Computed values

crystal & symmetry & system & method & calculated electronic band gap [eV] \\
\hline
ordered ZnS₀.₅Se₀.₅ & P3m1 & +1% [112̄0] uniaxial strain & HSE06@PBE & 2.35 \\
Mg2 O3 Zn1 & P3̄m1 & - & HSE06@PBE & 5.27 \\
Al3As2Sb & I-4m2 & +2% biaxial strain in the (001) plane, other dimensions held & PBEsol & 0.87 \\
Co2 K1 Zn9 & P6/mmm & at 9 GPa & LDA & 0.00 \\